DFT results

With r²SCAN, we obtain for Ti4V5Mo3B8C4 (Amm2) a computed band gap of 0.00 eV.
Calculations on the Al0.9375Ga0.0625P0.75Sb0.25/GaP heterojunction on GaP(110) with HSE06 with spin–orbit coupling yield a conduction band offset (second layer relative to the first layer) of 0.889 eV, a valence band offset (first layer relative to the second layer) of 0.408 eV, a computed bandgap of the first layer of 0.921 eV and a computed bandgap of the second layer of 2.22 eV.
Calculations on Si0.78125Ge0.21875/Ge0.9375Sn0.0625 on Si0.5Ge0.5(001) with HSE06 with spin–orbit coupling yield a conduction band offset (second layer relative to the first layer) of 0.426 eV, a valence band offset (first layer relative to the second layer) of -0.818 eV, a computed bandgap of the first layer of 0.870 eV and a computed bandgap of the second layer of 0.479 eV.
Calculations on BeO(10-10) grown on KErS2(10-14) with r²SCAN+rVV10 with HSE06 band edges (remark: 4f levels left out) yield a valence band offset (film relative to the substrate) of -2.32 eV and a conduction band offset (film relative to the substrate) of 4.07 eV.
Calculations on In0.625Al0.375P/Zn0.75Cd0.25Se on In0.25Ga0.75As(110) with HSE06 with spin–orbit coupling yield a valence band offset (first layer relative to the second layer) of 0.288 eV, a computed bandgap of the first layer of 2.17 eV and a computed bandgap of the second layer of 1.99 eV.
With r²SCAN+rVV10 with HSE06 band edges, we obtain for KCl(110) grown on Na3AgO2(110) a valence band offset (film relative to the substrate) of -3.95 eV and a conduction band offset (film relative to the substrate) of 0.349 eV.
With r²SCAN+rVV10 with HSE06 band edges, we obtain for rhombohedral InSe(0001) grown on CaZn2P2(0001) a valence band offset (film relative to the substrate) of -1.41 eV and a conduction band offset (film relative to the substrate) of -1.79 eV.
With r²SCAN, we obtain for Zr2N (P-3m1) (remark: the magnetic order is undecided) a total magnetic moment per atom of 0.18 μ_B/atom.
Calculations on SrCdPF (P4/nmm) with r²SCAN+rVV10 yield a shear modulus μ of 33 GPa and a Young modulus of 84 GPa.
With r²SCAN, we obtain for Sr2BeSi2O7 (P4_2/mnm) a bulk elastic modulus of 112 GPa.
With r²SCAN+rVV10, we obtain for Fm-3m Al(111) on Fd-3m Si(111) (remark: this method failed a lab check: work of separation) an ideal work of separation (W_sep) of 2.12 J/m^2.
Calculations on P21/c LaVO4(001) on P63mc CdS(11-20) with r²SCAN+rVV10 yield an ideal work of separation (W_sep) of 0.637 J/m^2, a shortest interatomic distance across the interface of 2.26 Å and a dipole-induced potential shift at the interface of -0.330 eV.
With r²SCAN+rVV10, we obtain for NiCuAl3 (P3m1) (partner: Al(111), face: (1 0 1)) a Wad on Al(111) (r²SCAN+rVV10) of 2.86 J/m^2.
With r²SCAN+rVV10 with HSE06 band edges, we obtain for HfSiO4(110) grown on TiO2(100) (P4_2/mnm), coincidence cell 2 a valence band offset (film relative to the substrate) of -0.808 eV and a conduction band offset (film relative to the substrate) of 3.11 eV.
Calculations on SrGd2O4(001) with a PbTe(100) overlayer with r²SCAN+rVV10 yield an ideal work of separation (W_sep) of 0.645 J/m^2, a shortest interatomic distance across the interface of 2.35 Å and a dipole-induced potential shift at the interface of 0.624 eV.
Calculations on Ta7C3 (P-3m1) with r²SCAN yield a ρ_calc of 15.07 g/cc, an E_hull (compound itself excluded from the hull) of 84 meV atom⁻¹, a cohesive energy per atom of 8.40 eV per atom and a Fermi-level density of states of 0.32 per eV per atom.
Calculations on CaS(100) grown on Ga2AsP(100) [zincblende (110)], coincidence cell 2 with r²SCAN+rVV10 with HSE06 band edges yield a valence band offset (film relative to the substrate) of -1.11 eV and a conduction band offset (film relative to the substrate) of 0.524 eV.
With r²SCAN, we obtain for Ti4Ta9V5Ge6C12 (Cm) an area of the smallest cell lattice-matched to 4H-SiC(0001) to within 2% of 25 Å² and a lattice mismatch strain on 4H-SiC(0001) (best simple match) of 1.2 %.
Calculations on Bi2GeO5(110) with a Pt(100) overlayer with r²SCAN+rVV10 yield a shortest interatomic distance across the interface of 2.10 Å and a dipole-induced potential shift at the interface of 1.54 eV.
Calculations on HfTaC2 (R-3m) with r²SCAN yield an energy liberated by reaction with solid Al of 0.12 eV per Al atom and a first-stage gravimetric Al uptake capacity of 31.3 %.
Calculations on Fm-3m Rh(111) on C2/m GaTe(20-1) with r²SCAN+rVV10 (remark: this method failed a lab check: work of separation) yield an ideal work of separation (W_sep) of 1.21 J/m^2.
Calculations on BaO2(001) grown on SiGe(110) with r²SCAN+rVV10 with HSE06 band edges yield a valence band offset (film relative to the substrate) of -0.696 eV and a conduction band offset (film relative to the substrate) of 2.15 eV.
Calculations on Mg3NF3(100) with a KF(100) overlayer with r²SCAN+rVV10 yield an ideal work of separation (W_sep) of 0.679 J/m^2, a shortest interatomic distance across the interface of 2.04 Å and a dipole-induced potential shift at the interface of -2.51 eV.
Calculations on Rb2CaHf3O8 (R-3m) with HSE06 yield a computed min. direct gap of 5.79 eV and a computed Eg (with SOC) of 5.74 eV.